DFT results

When an O atom (bonded to 1 In and 2 Ga at 1.82 to 2.35 Å) in InGaZnO4 (amorphous, low density, 4.75 g/cm³) (no defects, quench #8) is calculated with r2SCAN with semicore states (remark: such values missed their lab check; a learned potential made the glass), the quadrupole coupling C_Q of ¹⁷O is 4.84 MHz.